## uncovered (111) face of nickel, surface Ni atom (bonded to 9 Ni, and to S of the adsorbate; 0.1 Å above the adsorbate-free surface's top heavy atom; one of 2 alike) beside reacted EtSH (split into C2H5S (on Ni) and H (on Ni)), adsorbed at an areal density of 1.20/nm²
r2SCAN ΔSCF on r2SCAN+rVV10 geometries results
remark: its lab check passed, but had no case like this; its calibration, in a metal, may not carry over; other products may be lower; about the mean of a spin-split line
binding energy of the Ni 2p3/2 photoemission line (zero at the Fermi level, calibrated using one measured line): 852.10 eV